First-principles data

At the RPBE level, Ca substituting for La in LaRu3Si2 in P6/mmm (1 in 6) (remark: doubtful: the cells may differ in a second way, such as a distortion that only some of them made, so their differences needn't come from the stated change) shows a mean density of states in a window of roughly ±0.4 eV centred on E$_F$ of 0.859 states/eV per atom.
According to LAK, the neutral B interstitial (B$_{i}$) in TaNbC in P3m1 (27-atom cell) has a mean density of states in a window of roughly ±0.4 eV centred on E$_F$ of 0.320 states/eV per atom.
At the rSCAN level, the neutral H interstitial (H$_{i}$) in L10 PtFe (32-atom cell) (remark: not the ground state) shows a mean density of states in a window of roughly ±0.4 eV centred on E$_F$ of 0.636 states/eV per atom, a M$_{tot}$ per cell of 0.000 Bohr magnetons and a largest atomic spin magnetic moment of 3.255 Bohr magnetons.
According to r2SCAN+D3(BJ), B substituting for C (site 2 of 2) in Si2CGe in P3m1 (25% B) has a mean density of states in a window of roughly ±0.4 eV centred on E$_F$ of 0.146 states/eV per atom.
At the GGA-PBE level, a neutral vacancy on the Se sublattice (V$_{Se}$) (site 2 of 2) in Cd$_4$Mg$_2$S$_3$Se$_3$ in P$\bar{3}$m1 (36-atom cell) (remark: doubtful: the average over energy may be far from the value at the Fermi level itself, and can even change the other way) shows a mean density of states in a window of roughly ±0.4 eV centred on E$_F$ of 0.084 states/eV per atom.
At the r²SCAN level, C15 CaPt2 in Fd-3m shows a mean density of states in a window of roughly ±0.4 eV centred on E$_F$ of 0.565 states/eV per atom.
According to PW91, Nb at the W position (Nb$_{W}$) in WIrO$_4$ in P$\bar{4}$2$_1$m (12.5% Nb) has a mean density of states in a window of roughly ±0.4 eV centred on E$_F$ of 0.426 states/eV per atom.
At the SCAN level, a neutral vacancy on the Nb sublattice (V$_{Nb}$) in hexagonal niobium diboride (24-atom cell) shows a mean density of states in a window of roughly ±0.4 eV centred on E$_F$ of 0.244 states/eV per atom.
At the GGA-PBE level, rhombohedral intermetallic Mg2AuZnSn2 in No. 160 shows a mean density of states in a window of roughly ±0.4 eV centred on E$_F$ of 0.286 states/eV per atom.
At the r²SCAN level, a neutral Ni vacancy in LaNi2Ge2 in I4/mmm (25-atom cell) (remark: doubtful: the average over energy may be far from the value at the Fermi level itself, and can even change the other way) shows a mean density of states in a window of roughly ±0.4 eV centred on E$_F$ of 0.708 states/eV per atom.
At the GGA-PBE level, MoGeSi in I4mm shows a mean density of states in a window of roughly ±0.4 eV centred on E$_F$ of 0.168 states/eV per atom.
At the GGA-PBE level, Ag substituting for Ru in LaRu2Cd2B in P4/mmm (1 in 8) shows a mean density of states in a window of roughly ±0.4 eV centred on E$_F$ of 0.555 states/eV per atom.
At the GGA-PBE level, Ni at the Rh position (Ni$_{Rh}$) in RhCo in R$\bar{3}$m (1 in 16) shows a mean density of states in a window of roughly ±0.4 eV centred on E$_F$ of 1.382 states/eV per atom, a DOS spin polarization near E$_F$ of -32.66 %, a M$_{tot}$ per cell of 37.87 Bohr magnetons and a largest atomic spin magnetic moment of 1.954 Bohr magnetons.
According to GGA-PBE, WAlSb in Fmm2 has a mean density of states in a window of roughly ±0.4 eV centred on E$_F$ of 0.191 states/eV per atom.
At the rev-vdW-DF2 level, Ge at the C position (Ge$_{C}$) (next to 3 Ti and 3 Zr) in TiZrCN in R3m (1 in 8) shows a mean density of states in a window of roughly ±0.4 eV centred on E$_F$ of 0.361 states/eV per atom.
According to WC, ZrCo$_6$Si$_6$ in P6/mmm (remark: doubtful: the average over energy may be far from the value at the Fermi level itself, and can even change the other way) has a mean density of states in a window of roughly ±0.4 eV centred on E$_F$ of 0.638 states/eV per atom.
At the r²SCAN level, Ge substituting for Si (site 4 of 4) in ZrTiSi4 in Amm2 (1 in 20) shows a mean density of states in a window of roughly ±0.4 eV centred on E$_F$ of 0.265 states/eV per atom.
According to GGA-PBE, Ga$_3$BP$_3$Sb in P3m1 has a mean density of states in a window of roughly ±0.4 eV centred on E$_F$ of 0.131 states/eV per atom.
According to LAK, Li$_2$AgSn in Fm$\bar{3}$m has a mean density of states in a window of roughly ±0.4 eV centred on E$_F$ of 0.276 states/eV per atom.
According to r2SCAN+rVV10, ordered Sn$_{0.4}$Ge$_{0.6}$ in Cm has a mean density of states in a window of roughly ±0.4 eV centred on E$_F$ of 0.048 states/eV per atom.
At the GGA-PBE level, iron sesquisulfide (Fe$_2$S$_3$) in R$\bar{3}$c shows a mean density of states in a window of roughly ±0.4 eV centred on E$_F$ of 0.715 states/eV per atom.
At the GGA-PBE level, Ba$_2$CuO$_2$Se in P4/mmm (remark: doubtful) shows a mean density of states in a window of roughly ±0.4 eV centred on E$_F$ of 0.249 states/eV per atom.
At the LDA level, Bi at the Si position (Bi$_{Si}$) in fluorite-type cobalt disilicide (1 in 16) shows a mean density of states in a window of roughly ±0.4 eV centred on E$_F$ of 0.363 states/eV per atom.
According to GGA-PBE, ordered NaMnAs$_{0.5}$Sb$_{0.5}$ in P4mm (remark: not the ground state) has a mean density of states in a window of roughly ±0.4 eV centred on E$_F$ of 0.620 states/eV per atom, a DOS spin polarization near E$_F$ of -14.20 % and a largest atomic spin magnetic moment of 2.113 Bohr magnetons.